Calculations on Sc3PdGaSn (space group I4/mmm) with r²SCAN+D3(BJ) yield an energy of formation of -0.7 eV per atom.
With r2SCAN, we obtain for AlBaAs2O8 (space group P-3m1) an energy of formation of -2.0 eV per atom.
Calculations on ZnCuIrSr (space group R3m) with r²SCAN+SOC yield an energy of formation of -0.2 eV per atom.
Calculations on Ag7AuCu (space group P312) with r²SCAN+D4 (remark: doubtful: it includes the strain energy of another functional's geometry) yield an energy of formation of 0.0 eV per atom.